HSE06 predicts that InYPd$_{5}$AsP (space group P4mm) (remark: doubtful: it includes the strain energy of another functional's geometry) has a formation energy of -0.9 eV per atom.